Simulation summary

- Hf4GeSb7 (Pm, monoclinic): DFT-r2SCAN shear modulus 58.8 GPa, Young's modulus 146 GPa, Poisson ratio 0.25, density 9.82 g/cm³, hydrostatic bulk modulus 96.0 GPa, universal anisotropy index 0.29